First-principles data

r²SCAN+rVV10 run on orthorhombic La4AsP2O (space group Cmcm, no. 63) finished: unscreened plasma energy of free electrons = 2.11 eV, least unscreened plasma energy over polarisations = 0.91 eV, lowest plasmon = 12.52 eV, sunlight absorbed by an opaque piece = 69 %, daylight through a 10 nm film = 48 %, width of hyperbolic range = 0.03 eV